{"formula": "NiSi2(110)/V2Se9(110)", "xc": "r2SCAN+rVV10 with HSE06 band edges", "remark": "this method failed a lab check: a barrier's change between two metals on one substrate", "φBn [eV]": 0.879, "φBp [eV]": 0.655}
{"formula": "Hf2S(10-12) on MgWO4(11-1)", "xc": "r2SCAN+rVV10", "minimum distance across the interface d_min [Å]": 1.99, "dipole potential step across the interface [eV]": -0.378}
{"formula": "Pm-3m YB6(110) on P-3m1 La2O2S(01-11)", "xc": "r2SCAN+rVV10", "remark": "this method failed a lab check: work of separation", "work of separation W_sep [J/m²]": 1.46}
{"formula": "KN3(001)/hexagonal MoTe2(0001) junction, lattice match 2", "xc": "r2SCAN+rVV10 with HSE06 band edges", "valence band lineup (KN3 measured from MoTe2) [eV]": -1.96, "conduction band lineup (KN3 measured from MoTe2) [eV]": 2.35}
{"formula": "Zn3P2(001)/La2O2Te(102) junction, lattice match 2", "xc": "r2SCAN+rVV10 with HSE06 band edges", "valence band lineup (Zn3P2 measured from La2O2Te) [eV]": 1.22, "conduction band lineup (Zn3P2 measured from La2O2Te) [eV]": -0.230}
{"formula": "monolayer Bi2Te3 stacked on monolayer In2Se3-down", "xc": "r2SCAN+rVV10 with HSE06 band edges", "conduction band lineup (Bi2Te3 measured from In2Se3-down) [eV]": -1.03}
{"formula": "β-AlGaO3/β-Al0.75In0.5Ga0.75O3 heterojunction, strained to β-Ga2O3 (001)", "xc": "a dielectric-dependent hybrid+SOC", "remark": "this method failed a lab check: barrier for holes", "valence band lineup (β-AlGaO3 measured from β-Al0.75In0.5Ga0.75O3) [eV]": -0.241}
{"formula": "Ca2SnO4(010) on ZrSiO4(110), lattice match 2", "xc": "r2SCAN+rVV10", "work of separation W_sep [J/m²]": 1.19, "minimum distance across the interface d_min [Å]": 2.07, "dipole potential step across the interface [eV]": -2.85}
{"formula": "Cu with Bi in solid solution (700 K)", "xc": "DFT (r2SCAN)", "GB segregation free energy [eV]": -1.03, "most negative segregation energy [eV]": -1.52, "ΔV per solute atom [Å³]": 16.3}
{"formula": "Sc4In2O9", "sg": "P-3c1", "xc": "DFT (r2SCAN)", "crystal density [g/cm³]": 5.09, "cohesive energy [eV atom⁻¹]": 6.25}
{"formula": "NiAl(110) on LaMg(110)", "xc": "r2SCAN+rVV10", "work of separation W_sep [J/m²]": 2.45, "minimum distance across the interface d_min [Å]": 2.69, "contact potential difference Φ(NiAl) − Φ(LaMg) [eV]": 1.45}
{"formula": "Na2Se(111)/Bi2Se3O10(100) junction", "xc": "r2SCAN+rVV10 with HSE06 band edges", "valence band lineup (Na2Se measured from Bi2Se3O10) [eV]": 2.30, "conduction band lineup (Na2Se measured from Bi2Se3O10) [eV]": 0.558}
{"formula": "P4mm PbTiO3(210) on F-43m GaSb(100), fit 4", "xc": "r2SCAN+rVV10", "work of separation W_sep [J/m²]": 1.05, "minimum distance across the interface d_min [Å]": 1.84, "dipole potential step across the interface [eV]": -0.271}
{"formula": "Pt(100)/In2O3(100)", "xc": "r2SCAN+rVV10 with HSE06 band edges", "remark": "this method failed a lab check: a barrier's change between two metals on one substrate", "φBn [eV]": 0.103, "φBp [eV]": 2.50}
{"formula": "BeTe(110)–V3Si interface", "xc": "r2SCAN with HSE06 band edges", "remark": "this method failed a lab check: a barrier's change between two contacts on one III–V crystal; this method failed a lab check: a barrier's change between two nitrides or other such compounds on Si or Ge", "φBn [eV]": 1.38, "φBp [eV]": 1.03}
{"formula": "BaZnOS (010)", "sg": "Cmcm", "xc": "DFT (r2SCAN)", "surface energy [J/m²]": 0.51}
{"formula": "Fe3Al2Si4(010) on Lu(10-11)", "xc": "r2SCAN+rVV10", "work of separation W_sep [J/m²]": 3.32, "minimum distance across the interface d_min [Å]": 2.62, "contact potential difference Φ(Fe3Al2Si4) − Φ(Lu) [eV]": 0.461}
{"formula": "Ta2Se3(10-1) on AgTaF6(001)", "xc": "r2SCAN+rVV10", "minimum distance across the interface d_min [Å]": 2.50, "dipole potential step across the interface [eV]": -0.0783}
{"formula": "CaTiO3/KTaO3 on SrTiO3(001)", "xc": "a dielectric-dependent hybrid+SOC", "remark": "this method failed a lab check: barrier for electrons", "conduction band lineup (KTaO3 measured from CaTiO3) [eV]": -0.227}
{"formula": "SrHBr(001) on monoclinic Ga2O3(100)", "xc": "r2SCAN+rVV10", "work of separation W_sep [J/m²]": 0.297, "minimum distance across the interface d_min [Å]": 2.98, "dipole potential step across the interface [eV]": -0.282}
{"formula": "SrY2O4(100) on MoSe2(0001)", "xc": "r2SCAN+rVV10", "work of separation W_sep [J/m²]": 0.401, "minimum distance across the interface d_min [Å]": 3.25, "dipole potential step across the interface [eV]": -0.414}
{"formula": "Pd(111) on ThSiO4(100)", "xc": "r2SCAN+rVV10", "minimum distance across the interface d_min [Å]": 2.06, "dipole potential step across the interface [eV]": 0.443}
{"formula": "Ni3S2(10-11)/Sr3P4(110)", "xc": "r2SCAN+rVV10 with HSE06 band edges", "remark": "this method failed a lab check: a barrier's change between two metals on one substrate", "φBn [eV]": 0.434, "φBp [eV]": 1.07}
{"formula": "HfH2(101) on Mo2GaC(0001)", "xc": "r2SCAN+rVV10", "work of separation W_sep [J/m²]": 3.88, "minimum distance across the interface d_min [Å]": 1.85, "contact potential difference Φ(HfH2) − Φ(Mo2GaC) [eV]": -1.00}
{"formula": "P63/mmc InSe(0001) on Pm-3m BaSnO3(100)", "xc": "r2SCAN+rVV10 with HSE06 band edges", "valence band lineup (InSe measured from BaSnO3) [eV]": 0.850, "conduction band lineup (InSe measured from BaSnO3) [eV]": -0.613}
{"formula": "Al0.1875In0.8125Sb/Al0.375In0.625Sb heterojunction, strained to InSb (001)", "xc": "HSE06+SOC", "conduction band lineup (Al0.375In0.625Sb measured from Al0.1875In0.8125Sb) [eV]": 0.192, "valence band lineup (Al0.1875In0.8125Sb measured from Al0.375In0.625Sb) [eV]": 0.0275, "computed band gap of Al0.1875In0.8125Sb [eV]": 0.309, "computed band gap of Al0.375In0.625Sb [eV]": 0.528}
{"formula": "Ge/AlP0.75Sb0.25 on GaAs(110)", "xc": "HSE06+SOC", "valence band lineup (Ge measured from AlP0.75Sb0.25) [eV]": 1.04, "computed band gap of Ge [eV]": 0.711, "computed band gap of AlP0.75Sb0.25 [eV]": 1.54}
{"formula": "monolayer MoSe2 supported on Sb(01-12)", "xc": "r2SCAN+rVV10", "rigid work of separation [J/m²]": 0.356, "sheet-to-surface distance [Å]": 3.43, "contact work function [eV]": 4.20, "VL shift on addition of the two-dimensional layer [eV]": 0.153}
{"formula": "Sc2TeO6", "sg": "P321", "xc": "DFT (r2SCAN)", "optical dielectric constant calculated with r2SCAN": 4.06}
{"formula": "monolayer WTeS stacked on monolayer WTe2", "xc": "r2SCAN+rVV10 with HSE06 band edges", "remark": "this method failed a lab check: barrier for holes", "valence band lineup (WTe2 measured from WTeS) [eV]": 1.22}
{"formula": "AuSn(0001)/YOF(0001)", "xc": "r2SCAN+rVV10 with HSE06 band edges", "remark": "this method failed a lab check: a barrier's change between two metals on one substrate", "φBn [eV]": 3.51, "φBp [eV]": 3.15}
{"formula": "R-3m La2GeI2(0001) on F-43m GaAs(111)B", "xc": "r2SCAN+rVV10 with HSE06 band edges", "valence band lineup (La2GeI2 measured from GaAs) [eV]": -0.762, "conduction band lineup (La2GeI2 measured from GaAs) [eV]": -1.43}